With DFT (PBEsol), we obtain for Hg substituting for In (next to 4 Hf, 4 In and 4 Mg) in MgHf2In3 (space group P4/mmm) (8.33% Hg) a DOS near E_F (about ±0.4 eV) of 0.515 states/eV per atom.
Calculations on ScFeGe (100) (space group I4/mmm) (7.8 Å thick film) with vdW-DF yield a DOS near E_F (about ±0.2 eV) of 0.979 states/eV per atom, a spin polarization ratio near the Fermi energy of -53.38 % and a maximum site-projected spin moment of 1.680 Bohr magnetons.
Calculations on neutral antisite Sc on the Fe sublattice (Sc_{Fe}) in ScBiFe2O6 (space group Amm2) (30-atom supercell) with TASK (remark: not the ground state) yield a M_tot per cell of 25 Bohr magnetons and a maximum site-projected spin moment of 4.146 Bohr magnetons.
With r2SCAN meta-GGA, we obtain for substitutional O on the H site (O_{H}) (12-fold site) in Ba2H3Br (space group P-3m1) (16.7% O-doped) a M_tot per cell of 0.959 Bohr magnetons and a maximum site-projected spin moment of 0.541 Bohr magnetons.
With r2SCAN meta-GGA, we obtain for a neutral vacant Cu site (Va_{Cu}) in Ca2Cu3Ge (space group P6_3/mmc) (36-atom supercell) a DOS near E_F (about ±0.4 eV) of 0.380 states/eV per atom.
With mBEEF, we obtain for CeAgGe (space group P6_3mc) a net magnetic moment μ of 0.34 μB per atom.
With HSE06 hybrid DFT, we obtain for substitutional Re on the Mo site (Re_{Mo}) (site 2 of 3) in NbVMo6 (space group P4/mmm) (1 out of 24) a substitution energy E_sub of -0.40 eV.
Calculations on Ba3Ta2TiO9 (space group P-3m1) with SevenNet-0 (machine-learned potential) yield an E_f of -3.03 eV per atom.
Calculations on HfPd4Zn5 (110) (space group P4/mmm) (6.5 Å thick film) with HSE06 hybrid DFT yield a calculated energy band gap of 0.00 eV.
Calculations on a neutral Ni-on-Ge antisite in PtNiGe (space group P4/nmm) (24-atom cell) with v2-sregTM yield a DOS near E_F (about ±0.4 eV) of 0.444 states/eV per atom, a spin polarization ratio near the Fermi energy of -30.38 %, a M_tot per cell of 1.907 Bohr magnetons and a maximum site-projected spin moment of 0.896 Bohr magnetons.
With DFT (PBEsol), we obtain for Co5Pt3Pd2 (space group P4/mmm) a unit-cell parameter a of 2.646 Å and a length of lattice vector c of 18.35 Å.
With HSE12s, we obtain for a sheet of BiSb2GaTe6 (space group P1) (2 layers) (remark: doubtful: this k-mesh is coarse for a metal) an E_vac − E_VBM of 5.40 eV.
With r²SCAN+D3(BJ)-ATM, we obtain for a neutral vacant N site (Va_{N}) (site 2 of 3) in In8N3P2As3 (space group Pm) (32-atom cell, μ_i = μ_i(pure element)) a formation energy E_f of 0.50 eV.
With r²SCAN+D3(BJ)-ATM+SOC, we obtain for Ti3AlC (space group Pm-3m) a DOS near E_F (about ±0.4 eV) of 0.626 states/eV per atom.
With r²SCAN+rVV10, we obtain for substitutional Si on the Ge site (Si_{Ge}) in La2Ni2GeAs (space group P-6m2) (1 out of 4) (remark: doubtful: it includes the strain energy of another functional's geometry) a substitution energy E_sub of 0.07 eV.
Calculations on Pb substituting for Mg in Ca2MgCu2 (space group P-3m1) (1 in 6) with r2SCAN meta-GGA yield a DOS near E_F (about ±0.4 eV) of 0.619 states/eV per atom.
With r2SCAN meta-GGA, we obtain for Be3ZnSe4 (space group P-43m) a unit-cell parameter a of 5.293 Å.
With PET-MAD-S 1.6 (machine-learned potential), we obtain for TaIr2Cu (100) (space group I4/mmm) (7.9 Å thick film) a surface energy σ of 2.82 J/m².
Calculations on Sn substituting for Mn in Ge2MnTe4 (space group R-3m) (1 in 4) with r²SCAN+rVV10 yield a DOS near E_F (about ±0.4 eV) of 0.370 states/eV per atom, a spin polarization ratio near the Fermi energy of 32.44 %, a M_tot per cell of 10.48 Bohr magnetons and a maximum site-projected spin moment of 4.037 Bohr magnetons.
With HSE06 hybrid DFT, we obtain for a neutral vacant Fe site (Va_{Fe}) in FeIrGa (space group P-62m) (27-atom supercell) a DOS near E_F (about ±0.4 eV) of 0.261 states/eV per atom, a spin polarization ratio near the Fermi energy of 2.88 %, a M_tot per cell of 28.23 Bohr magnetons and a maximum site-projected spin moment of 3.491 Bohr magnetons.
With HSE06 hybrid DFT, we obtain for a neutral vacant P site (Va_{P}) in BaPdCu5P2 (space group P4/mmm) (36-atom cell, μ_i = μ_i(pure element)) (remark: doubtful: it includes the strain energy of another functional's geometry) a formation energy E_f of 1.86 eV.
Calculations on the (101) surface of Sc3Pt2In (space group P4/mmm) (6.3 Å film) with vdW-DF2 (remark: doubtful: it includes the strain energy of another functional's geometry) yield a surface energy σ of 1.13 J/m².
With HSE06 hybrid DFT, we obtain for substitutional Lu on the La site (Lu_{La}) in LaY3O6 (space group R3) (1 out of 4) (remark: doubtful: it includes the strain energy of another functional's geometry) a substitution energy E_sub of -0.21 eV.
Calculations on substitutional Ta on the Ti site (Ta_{Ti}) (12-fold site) in Ti5Co2 (space group P-1) (1 out of 20) with r²SCAN+SOC (remark: doubtful: it includes the strain energy of another functional's geometry) yield a substitution energy E_sub of 0.46 eV.
With HISS, we obtain for the (010) surface of Ba2Se3 (space group P-1) (14.7 Å film) a calculated energy band gap of 2.64 eV.
With r2SCAN meta-GGA, we obtain for Ba2MgH6 (space group Fm-3m) a calculated E_g (direct) of 2.941 eV.
With BEEF-vdW, we obtain for Ce2NiGa10 (space group I4/mmm) a DOS near E_F (about ±0.4 eV) of 1.064 states/eV per atom and a maximum site-projected spin moment of 0.878 Bohr magnetons.
Calculations on HfSiC2 (010) (space group Pmc2_1) (18.6 Å thick film) with HSE06 hybrid DFT yield a surface energy σ of 2.19 J/m².
Calculations on Mg3Y2 (110) (space group P4/mmm) (5.3 Å thick film) with MEAM (force field) yield a surface energy σ of 1.06 J/m².
With EAM (force field), we obtain for Co4Ni (space group I4/m) a Hill shear modulus of 65.42 GPa, a Young's modulus (Voigt–Reuss–Hill average) of 174.8 GPa, a stiffness matrix element C11 of 246.6 GPa, a stiffness matrix element C12 of 129.8 GPa, a stiffness matrix element C13 of 155.4 GPa and a stiffness matrix element C33 of 220.5 GPa.
With HSE06 hybrid DFT, we obtain for Zr substituting for Sc in ScIn2AlN4 (space group Amm2) (1 in 4) a substitution energy E_sub of 1.09 eV.
With DFT (PBEsol), we obtain for Fe2Pt2Ni3 (101) (space group I4/mmm) (7.8 Å thick film) an average nearest-neighbor distance of 2.432 Å, a height difference between the highest and lowest nuclei in the film of 7.016 Å and a shortest interatomic distance of 2.353 Å.